Calculated properties

crystal & symmetry & theory & E$_{f}$ [eV per atom] \\
\hline
CuMo$_{3}$ & No. 166 & SevenNet-0 (machine-learned potential) & 0.20 \\
Eu2Ag3TaN4 & C2/c & PBE+U & -0.51 \\
MgZnO2 & R-3m & DFT-PBEsol & -2.08 \\
O$_{6}$Pb$_{2}$SnTi & No. 123 & DFT-PBE & -1.85 \\